trigonal ZnPbSeTe in #156, on the lattice of ZnHgSeTe | PBE | D(EF): 0.036 states/eV per atom
tetragonal Ti2AgCu in #99 | PBE | D(EF): 0.615 states/eV per atom | ⟨vF⟩: 3.761 10⁵ m/s | G_Hill: 54.59 GPa | Hill Young's modulus EH: 142.6 GPa | single-crystal elastic constant C11: 167.4 GPa | single-crystal elastic constant C12: 97.79 GPa
PtGe in F-43m, at 4 GPa | PW91 | D(EF): 0.426 states/eV per atom | ⟨vF⟩: 9.355 10⁵ m/s | single-crystal elastic constant C11: 114.1 GPa | single-crystal elastic constant C12: 126.2 GPa | single-crystal elastic constant C44: -14.97 GPa
tetragonal Mg2HfNbO6 in #123 | PBEsol | D(EF): 0.241 states/eV per atom
monoclinic Pd2HgAg in #12, +2% biaxial strain in the (010) plane, other dimensions held | PBEsol | D(EF): 0.460 states/eV per atom | energy difference ΔE with respect to the unstrained lattice: 13.39 meV atom⁻¹ | mean in-plane stress (negative in compression): 6.093 GPa
rock-salt AlP in Fm-3m | LDA | D(EF): 0.352 states/eV per atom | ⟨vF⟩: 6.528 10⁵ m/s
monoclinic TaSnS4 in #10, on the lattice of TaSnSe4 | r2SCAN+D3(BJ) | D(EF): 0.458 states/eV per atom
simple cubic bismuth, at 0.5 GPa | PW91 | D(EF): 0.577 states/eV per atom | ⟨vF⟩: 16.56 10⁵ m/s
cubic Ni2AuSn in #225 | PBEsol | D(EF): 0.515 states/eV per atom | ⟨vF⟩: 6.875 10⁵ m/s | G_Hill: 31.94 GPa | Hill Young's modulus EH: 90.29 GPa | single-crystal elastic constant C11: 184.6 GPa | single-crystal elastic constant C12: 169.3 GPa
hexagonal Mg3Ag in #194 | r2SCAN (remark: doubtful: the k-mesh, or the interpolation on it, may be too coarse) | D(EF): 0.258 states/eV per atom
tetragonal WGeSi in #107 | r2SCAN | D(EF): 0.077 states/eV per atom
trigonal SnSSe in #164 | r2SCAN+SOC | D(EF): 0.376 states/eV per atom
tetragonal WIr in #129 | LDA | D(EF): 0.631 states/eV per atom | ⟨vF⟩: 5.272 10⁵ m/s
monoclinic PdPtGeSi in #6 | PBEsol | D(EF): 0.270 states/eV per atom
orthorhombic TiNbO4 in #65 | rSCAN | D(EF): 0.601 states/eV per atom
trigonal GeSiC in #156 | PBE | D(EF): 0.210 states/eV per atom
trigonal AuAg2 in #164 | LDA | D(EF): 0.259 states/eV per atom | ⟨vF⟩: 13.18 10⁵ m/s
cubic AsCu3 in #221 | r2SCAN+SOC (remark: doubtful) | D(EF): 0.282 states/eV per atom | ⟨vF⟩: 9.448 10⁵ m/s
NiAs-type PtSn, +2% uniaxial strain along [11-20], other dimensions held | PBE | D(EF): 0.398 states/eV per atom | ⟨vF⟩: 9.257 10⁵ m/s | energy difference ΔE with respect to the unstrained lattice: 3.851 meV atom⁻¹ | applied uniaxial stress (σ > 0 for tension): 2.873 GPa
trigonal InTlNSb in #156 | PBE+D3(BJ) | D(EF): 0.452 states/eV per atom | single-crystal elastic constant C11: 94.42 GPa | single-crystal elastic constant C12: 50.82 GPa | single-crystal elastic constant C13: 26.86 GPa | single-crystal elastic constant C33: 77.98 GPa | single-crystal elastic constant C44: -7.10 GPa
layered LiTiO2, -1.6% uniaxial strain along [1-100] | PBE | D(EF): 0.399 states/eV per atom | ⟨vF⟩: 4.273 10⁵ m/s | energy difference ΔE with respect to the unstrained lattice: 1.665 meV atom⁻¹ | applied uniaxial stress (σ > 0 for tension): -4.335 GPa
trigonal Mn2AsBr in #156 | rVV10 | D(EF): 0.405 states/eV per atom | ⟨vF⟩: 1.332 10⁵ m/s | maximum atom-resolved spin moment: 3.514 Bohr magnetons
tetragonal YCd4PO4 in #123 | LDA (remark: doubtful: the k-mesh, or the interpolation on it, may be too coarse) | D(EF): 0.011 states/eV per atom
NbSiC2 in P63mc, at 16 GPa | rVV10 | D(EF): 0.448 states/eV per atom
monoclinic ordered Hf0.6Zr0.4N in #12, -2.4% uniaxial strain along [001], other dimensions held | PBEsol | D(EF): 0.295 states/eV per atom
WC-type niobium nitride | AM05 | D(EF): 0.116 states/eV per atom | energy difference ΔE with respect to the P63/mmc phase: -31.09 meV atom⁻¹
CuBiH4 in Cmmm | LDA | D(EF): 0.212 states/eV per atom
tetragonal BaCaMn2O6 in #123 | r2SCAN (remark: not the ground state) | D(EF): 0.070 states/eV per atom | DOS spin polarization near EF: -12.93 % | maximum atom-resolved spin moment: 2.476 Bohr magnetons
tetragonal Ru3Rh2Al5 in #123 | PBEsol (remark: doubtful: the k-mesh, or the interpolation on it, may be too coarse) | D(EF): 0.577 states/eV per atom
orthorhombic PdNiSn2 in #31 | PBE | D(EF): 0.257 states/eV per atom
trigonal ordered Sn0.25Si0.25Ge0.5 in #156 | PBE | D(EF): 0.070 states/eV per atom
trigonal titanium disulfide (TiS2) in #164 | LDA | D(EF): 0.207 states/eV per atom | ⟨vF⟩: 3.742 10⁵ m/s